First-principles data

r2SCAN meta-GGA gives Sr2MnHfS5 in Cmc21 (at 300 K) a lattice thermal conductivity (a) of 2.5 W/(m K), a lattice thermal conductivity (b) of 0.93 W/(m K) and a lattice thermal conductivity (c) of 0.87 W/(m K).
r2SCAN+U predicts that TaVO4 in P21/c (300 K) has a lattice thermal conductivity within one 100 nm grain (a) of 6.6 W/(m K), a lattice thermal conductivity within one 100 nm grain (b) of 8.1 W/(m K) and a lattice thermal conductivity within one 100 nm grain (c) of 11 W/(m K).
r2SCAN+rVV10 predicts that Ag2Te2S in C2/m (remark: without LO-TO splitting) has a highest zone-center phonon frequency of 308 cm-1.
r2SCAN meta-GGA predicts that BaMnPF in P4/nmm (600 K) has a lattice thermal conductivity within one 100 nm grain (a) of 3.0 W/(m K), a lattice thermal conductivity within one 100 nm grain (b) of 3.0 W/(m K) and a lattice thermal conductivity within one 100 nm grain (c) of 1.3 W/(m K).
r2SCAN meta-GGA gives KNdGeS4 in P21 a powder d of 3.45 pm/V, a largest d with pump and harmonic polarised alike of 7.80 pm/V and a Miller ratio of 0.076 pm/V.
r2SCAN meta-GGA predicts that Na3Ca3GaP4 in P63mc has a mean on site force constant (Na) of 41 N/m, a mean on site force constant (Ca) of 70 N/m, a mean on site force constant (Ga) of 151 N/m and a mean on site force constant (P) of 102 N/m.
r2SCAN meta-GGA gives cobalt in P4132 (300 K) (remark: metallic, and in good metals electrons carry most of the heat; the lattice part leaves out scattering by electrons, so may be too high) an electronic thermal conductivity by Wiedemann Franz at 300 K (PBEsol) of 160 W/(m K), a lattice thermal conductivity of 1.2 W/(m K), an isotopically pure lattice thermal conductivity of 1.2 W/(m K), a lattice thermal conductivity in 100 nm grains of 1.2 W/(m K), a lattice thermal diffusivity of 0.35 mm²/s, an isochoric heat capacity of 3.51 MJ/(m³ K) and a heat capacity weighted anharmonic linewidth percent of frequency of 7.1. In experiments on Co (hexagonal, P63/mmc), the thermal conductivity is 100 W/(m K) (298 K).
r2SCAN meta-GGA gives Ba3MgRh2O9 in P63/mmc (600 K) a frequency below which heat is carried (50%) of 54 cm-1 and a frequency below which heat is carried (90%) of 202 cm-1.
r2SCAN meta-GGA predicts that yttrium oxyfluoride in Pbca has a highest polar longitudinal frequency of 595 cm-1.
r2SCAN meta-GGA predicts that Sr2BN2I in P21/m has a rms displacement at 298 K (Sr, a) of 0.121 Å, a rms displacement at 298 K (Sr, b) of 0.104 Å, a rms displacement at 298 K (Sr, c) of 0.118 Å, a rms displacement at 298 K (B, a) of 0.115 Å, a rms displacement at 298 K (B, b) of 0.103 Å and a rms displacement at 298 K (B, c) of 0.110 Å.
r2SCAN+rVV10 gives titanium oxyfluoride in C2221 (600 K) a lattice thermal conductivity within one 100 nm grain (a) of 2.5 W/(m K), a lattice thermal conductivity within one 100 nm grain (b) of 1.5 W/(m K) and a lattice thermal conductivity within one 100 nm grain (c) of 3.9 W/(m K).
r2SCAN+U predicts that AgMnV2O7 in C2 (300 K) has a frequency below which heat is carried (50%) of 94 cm-1 and a frequency below which heat is carried (90%) of 419 cm-1.
r2SCAN + spin-orbit coupling gives electron transport in wurtzite beryllium selenide in P63mc a Seebeck coefficient at 900 K (doping 1e+18 per cm³) of -756 μV/K, a Seebeck coefficient at 900 K (doping 1e+19 per cm³) of -558 μV/K, a Seebeck coefficient at 900 K (doping 1e+20 per cm³) of -363 μV/K and a Seebeck coefficient at 900 K (doping 1e+21 per cm³) of -183 μV/K.
r2SCAN meta-GGA gives Ba6Lu2W3O18 in R-3m (600 K) a frequency below which heat is carried in 100 nm grains (50%) of 65 cm-1 and a frequency below which heat is carried in 100 nm grains (90%) of 311 cm-1.
r2SCAN meta-GGA gives Tb(HCO2)3 in R3m a highest polar longitudinal frequency of 3065 cm-1.
r2SCAN+rVV10 predicts that AgC2N2H4S in P-1 (remark: without LO-TO splitting) has a highest zone-center phonon frequency of 3476 cm-1.
r2SCAN + spin-orbit coupling predicts that mobile holes (h⁺) in barium hydride iodide in P4/nmm has a highest power factor over relaxation time (300 K) of 5.8 ×10¹⁰ W/(m K² s), a highest power factor over relaxation time (600 K) of 16 ×10¹⁰ W/(m K² s) and a highest power factor over relaxation time (900 K) of 26 ×10¹⁰ W/(m K² s).
r2SCAN meta-GGA gives AgPN2 in I-42d (remark: signs depend on the cell's orientation) a second-harmonic coefficient (d14) of 7.21 pm/V.
r2SCAN+rVV10 gives AlAsS3 in C2/m (remark: without LO-TO splitting) a highest zone-center phonon frequency of 485 cm-1.
HSE06 + spin-orbit coupling predicts that electron transport in LiGaMo2O8 in P-1 (remark: The electrons are so heavy that they may hop rather than move in bands, which the calculation assumes) has a Seebeck coefficient at 600 K (doping 1e+18 per cm³) of -783 μV/K, a Seebeck coefficient at 600 K (doping 1e+19 per cm³) of -584 μV/K, a Seebeck coefficient at 600 K (doping 1e+20 per cm³) of -386 μV/K and a Seebeck coefficient at 600 K (doping 1e+21 per cm³) of -183 μV/K.
r2SCAN meta-GGA gives triclinic CaSi2O5 a percent change of axes for 1 percent of volume (a) of 0.62, a percent change of axes for 1 percent of volume (b) of 0.18 and a percent change of axes for 1 percent of volume (c) of 0.26.
r2SCAN+U predicts that CaMn2O4 marokite has a nearest neighbours (Mn–O) of 1.90 Å and a nearest neighbours (Ca–O) of 2.28 Å.
r2SCAN meta-GGA gives NdBi2O4Cl in P4/mmm (at 600 K) a cubic forces at classical thermal displacements percent of harmonic of 22, a four phonon percent of heat carrying phonons scattering of 18 and a tunnelling percent of conductivity of 12.
r2SCAN + spin-orbit coupling predicts that electrons in Bi3InTa4O16 in P1 has a Seebeck coefficient at 900 K (doping 1e+18 per cm³) of -743 μV/K, a Seebeck coefficient at 900 K (doping 1e+19 per cm³) of -544 μV/K, a Seebeck coefficient at 900 K (doping 1e+20 per cm³) of -346 μV/K and a Seebeck coefficient at 900 K (doping 1e+21 per cm³) of -150 μV/K.
r2SCAN+U predicts that MgFe(CO3)2 in P-1 has a volume of 9.5 Å³/atom.
r2SCAN+U predicts that BiMnWO6 in Cc has a mean on site force constant (Bi) of 149 N/m, a mean on site force constant (Mn) of 314 N/m, a mean on site force constant (W) of 591 N/m and a mean on site force constant (O) of 205 N/m.
r2SCAN + spin-orbit coupling predicts that holes in LiSO3F in C2/m (remark: The holes are so heavy that they may hop rather than move in bands, which the calculation assumes) has a Seebeck coefficient at 600 K (doping 1e+18 per cm³) of 810 μV/K, a Seebeck coefficient at 600 K (doping 1e+19 per cm³) of 612 μV/K, a Seebeck coefficient at 600 K (doping 1e+20 per cm³) of 414 μV/K and a Seebeck coefficient at 600 K (doping 1e+21 per cm³) of 217 μV/K.
r2SCAN+rVV10 gives ordered CuIn0.5Al0.5Te2 in I-42m (300 K) a frequency below which heat is carried (50%) of 29 cm-1 and a frequency below which heat is carried (90%) of 68 cm-1.
HSE06 hybrid DFT predicts that the 3d5/2 core orbital of germanium in γ-magnesium orthogermanate has a binding energy from the valence band top of 28.38 eV.
HSE06 + spin-orbit coupling gives electron transport in PtSnS in Pca21 a Seebeck coefficient at 900 K (doping 1e+18 per cm³) of -594 μV/K, a Seebeck coefficient at 900 K (doping 1e+19 per cm³) of -431 μV/K, a Seebeck coefficient at 900 K (doping 1e+20 per cm³) of -248 μV/K and a Seebeck coefficient at 900 K (doping 1e+21 per cm³) of -113 μV/K.
r2SCAN meta-GGA gives C40 molybdenum disilicide a specific heat at 300 K of 0.421 J/(g K).
r2SCAN meta-GGA gives NiPd3S4 in P42/m (600 K) a cubic forces at classical thermal displacements percent of harmonic of 21, a four phonon percent of heat carrying phonons scattering of 19 and a tunnelling percent of conductivity of 2.